First-principles data

At the HSE06 level, orthorhombic PtSiS (Pca21, no. 29) shows a calculated bandgap of 1.84 eV. At the HSE06 level, rhombohedral KNbTe2 (R3m, no. 160) shows a calculated bandgap of 1.03 eV. According to HSE06, rhombohedral Be2Si2C3 (R3m, no. 160) has a calculated bandgap of 2.77 eV. At the r²SCAN+rVV10 level, ternary skutterudite Ge3Ir2S3 (R-3, no. 148) shows a calculated bandgap of 1.11 eV. At the r2SCAN level, trigonal SnTa2MoSe3S3 (P3m1, no. 156) shows a calculated bandgap of 0.00 eV. According to DD-r²SCANH with spin-orbit coupling, rhombohedral CuBS (R3m, no. 160) has a calculated bandgap of 0.66 eV. According to r2SCAN, monoclinic Pt5AsSe3 (Pc, no. 7) has a calculated bandgap of 0.00 eV. According to HSE06, zinc-blende GaSb (F-43m) has a calculated bandgap of 0.77 eV. Experiment gives it a band gap of 0.7 eV (ZnS type, 298 K).